Simulation summary

Task: estimate the HSE06 result for CsPTeO5 [P-1].
Answer: calculated E_g 5.33 eV

Task: estimate the HSE06 result for ZnNiF6 [R-3].
Answer: calculated E_g 3.69 eV

Task: estimate the HSE06 result for BiInS₂ [R3m].
Answer: calculated E_g 0.97 eV

Task: estimate the HSE06 result for BSCl [Pnma].
Answer: calculated E_g 3.83 eV

Q: What does HSE06 give for Ba₆N₃Te [P2₁/m]?
A: The calculated E_g is 0.00 eV.

Q: What does r²SCAN give for V₃MnFe₂ [P4/mmm]?
A: The calculated E_g is 0.00 eV.

Q: What does r²SCAN give for Ag₄Au₃In [Immm]?
A: The calculated E_g is 0.00 eV.

Task: estimate the HSE06 result for MgAl₂TeS₆ [C2/c].
Answer: calculated E_g 2.35 eV

Q: What does r²SCAN give for Ca₈Cr₃N₈ [C2/m]?
A: The calculated E_g is 0.00 eV.

Task: estimate the r²SCAN result for LaNbRuGe₂ [I4̄m2].
Answer: calculated E_g 0.00 eV

Q: What does r²SCAN give for PtCu₂Zn₈ [Imm2]?
A: The calculated E_g is 0.00 eV.

Task: estimate the r²SCAN+rVV10 result for RbCdPdBr6 [C2].
Answer: calculated E_g 0.74 eV